formula; space group; case; theory; remark; result
anatase (titania); -; copper incorporated on the titanium sublattice (CuTi), charge +1, spin 2, about Cs symmetry, nucleus: O with 1 Cu at 2.04 Å and 2 Ti at 2.08 to 2.15 Å, 2.04 Å from the atom with the most spin; PBEsol on HSE06 geometries; a lower, rearranged state exists; "isotropic ¹⁷O hyperfine constant A_iso -13.6 MHz; oxygen-17 anisotropic hyperfine constant b, defined by A∥ = a + 2b -20.8 MHz; ¹⁷O quadrupolar coupling constant CQ -7.79 MHz; spin-up minus spin-down electron count in the atom's Voronoi cell 0.842 electrons"
monoclinic hafnia; #14; lithium incorporated on the hafnium sublattice (LiHf), charge -2, spin 1/2, about C1 symmetry, nucleus: O with 2 Hf at 2.14 to 2.21 Å and 1 Li at 2.18 Å, with the most spin; r2SCAN on HSE06 geometries; "this charge is never the stable one; in a test radical the isotropic part was over 25% off the all-electron value"; "isotropic ¹⁷O hyperfine constant A_iso -91.2 MHz; oxygen-17 anisotropic hyperfine constant b, defined by A∥ = a + 2b -121 MHz"
alpha-quartz silicon dioxide; #154; pair made of an oxygen interstitial and zirconium incorporated on the silicon sublattice (O_i–Zr_Si), charge +2, spin 1, about C1 symmetry, nucleus: O with 2 Si at 1.61 to 1.62 Å, 2.57 Å from the atom with the most spin; HSE06 hybrid DFT; -; "isotropic ¹⁷O hyperfine constant A_iso -1.39 MHz; oxygen-17 anisotropic hyperfine constant b, defined by A∥ = a + 2b -1.39 MHz; ¹⁷O quadrupolar coupling constant CQ -5.43 MHz; asymmetry parameter η 0.12; spin-up minus spin-down electron count in the atom's Voronoi cell 0.011 electrons; Np↑ − Np↓ in the atom's PAW sphere 0.010 electrons"
α-Al2O3; R-3c; interstitial Fe, charge +1, spin 3/2, about Ci symmetry, nucleus: O with 4 Al at 1.88 to 2.04 Å and 1 Fe at 2.08 Å, 2.08 Å from the atom with the most spin, mean of 2 alike; r2SCAN on HSE06 geometries; in a test radical the isotropic part was over 25% off the all-electron value; "isotropic ¹⁷O hyperfine constant A_iso -16.1 MHz; oxygen-17 anisotropic hyperfine constant b, defined by A∥ = a + 2b -2.89 MHz"
monoclinic ZrO2; P21/c; As on O's site, charge +2, spin 1/2, on the O site with 3 Zr at a mean 2.09 Å, about C1 symmetry, nucleus: O with 3 Zr at 2.10 to 2.23 Å and 1 As at 2.28 Å, 2.28 Å from the atom with the most spin; HSE06 hybrid DFT; this charge is never the stable one; "isotropic ¹⁷O hyperfine constant A_iso -20.8 MHz; oxygen-17 anisotropic hyperfine constant b, defined by A∥ = a + 2b -9.16 MHz; spin-up minus spin-down electron count in the atom's Voronoi cell 0.058 electrons; s contribution to the site's PAW-sphere spin magnetisation 0.003 electrons; Np↑ − Np↓ in the atom's PAW sphere 0.043 electrons"
beta-Ga2O3; C2/m; Mg on Ga's site next to a vacancy of O, charge 0, spin 1/2, on the O site with 3 Ga at a mean 1.91 Å and the Ga site with 6 O at a mean 2.00 Å, about C1 symmetry, nucleus: O with 3 Ga at 1.85 to 1.91 Å, 3.47 Å from the atom with the most spin; PBEsol on HSE06 geometries; this charge is never the stable one; "isotropic ¹⁷O hyperfine constant A_iso -19.8 MHz; oxygen-17 anisotropic hyperfine constant b, defined by A∥ = a + 2b -1.68 MHz; ¹⁷O quadrupolar coupling constant CQ 6.84 MHz; spin-up minus spin-down electron count in the atom's Voronoi cell 0.018 electrons"
InGaZnO4 (IGZO); #10; pair made of a zinc antisite on the gallium site and nitrogen incorporated on the oxygen sublattice (ZnGa–NO), Ga and Zn ordered in rows, charge +3, spin 1/2, on the O site with 1 Ga and 3 In at a mean 2.15 Å, about C1 symmetry, nucleus: O with 1 N at 1.34 Å, 1 Zn at 2.10 Å and 1 In at 2.32 Å, 1.34 Å from the atom with the most spin; HSE06 hybrid DFT; -; "isotropic ¹⁷O hyperfine constant A_iso -19.3 MHz; oxygen-17 anisotropic hyperfine constant b, defined by A∥ = a + 2b -32.8 MHz; ¹⁷O quadrupolar coupling constant CQ -11.4 MHz; asymmetry parameter η 0.27; spin-up minus spin-down electron count in the atom's Voronoi cell 0.178 electrons; s contribution to the site's PAW-sphere spin magnetisation 0.003 electrons"
ZnO (zinc(II) oxide); -; pair made of a zinc vacancy defect and an oxygen vacancy defect (VZn–VO), charge +1, spin 1/2, about C1 symmetry, nucleus: O with 3 Zn at 1.88 to 1.90 Å, 3.48 Å from the atom with the most spin; DD-PBE0 on HSE06 geometries; -; "isotropic ¹⁷O hyperfine constant A_iso -3.18 MHz; oxygen-17 anisotropic hyperfine constant b, defined by A∥ = a + 2b -3.62 MHz; ¹⁷O quadrupolar coupling constant CQ 3.47 MHz; spin-up minus spin-down electron count in the atom's Voronoi cell 0.020 electrons"
c-indium(III) oxide; -; iron incorporated on the indium sublattice (FeIn), charge 0, spin 5/2, on the In site with 6 O at a mean 2.19 Å, about C2 symmetry, nucleus: O with 1 Fe at 2.09 Å and 3 In at 2.16 to 2.24 Å, 2.09 Å from the atom with the most spin, mean of 2 alike; DD-PBE0 on HSE06 geometries; -; "isotropic ¹⁷O hyperfine constant A_iso -10.9 MHz; oxygen-17 anisotropic hyperfine constant b, defined by A∥ = a + 2b -2.79 MHz; ¹⁷O quadrupolar coupling constant CQ 1.85 MHz; spin-up minus spin-down electron count in the atom's Voronoi cell 0.107 electrons"